LAK predicts that Ca2O6SiTi [P4/mmm, tetragonal] (under uniaxial strain of +1% in the [110] direction) has a theoretical smallest direct gap of 3.057 eV.

HSE06@PBE predicts that thortveitite-type As2Mg2O7 has a theoretical smallest direct gap of 5.409 eV.

PBEsol+D3 predicts that GeMg2N4Sn [Pc, monoclinic] has a theoretical smallest direct gap of 1.714 eV.

r2SCAN meta-GGA predicts that S2Zr [Pca2_1, orthorhombic] (under uniaxial strain of -0.75% in the [100] direction) has a theoretical smallest direct gap of 1.433 eV.

TPSS gives B4LiNa7O10 [P1, triclinic] (+2% (001) biaxial strain) a theoretical smallest direct gap of 4.040 eV.

GLLB-SC predicts that GeN2OTi [Cc, monoclinic] (strained +0.75% in shear between [001] and [100]) has a theoretical smallest direct gap of 4.547 eV.

HSE06 hybrid DFT gives LaLuO6Sc2 [P-3m1, trigonal] a theoretical smallest direct gap of 4.847 eV.

LAK gives CGeSi6 [Cm, monoclinic] (remark: doubtful: the gap is so narrow that the bands may be crossed or inverted) a theoretical smallest direct gap of 0.361 eV.

HSE06 hybrid DFT predicts that AsIn2P [P-4m2, tetragonal] (external pressure of 1 GPa) has a theoretical smallest direct gap of 1.054 eV.

DFT (PBE) predicts that Hg2MgS2Se [P3m1, trigonal] (remark: doubtful: the gap is so narrow that the bands may be crossed or inverted) has a theoretical smallest direct gap of 0.128 eV.

HSE06@PBE predicts that GeSi2 [P-3m1, trigonal] has a theoretical smallest direct gap of 1.882 eV.

DFT (PBEsol) predicts that In2Al3P3As2 [R3m] (+2.4% biaxial strain in the (0001) plane, other dimensions held) has a theoretical smallest direct gap of 1.151 eV.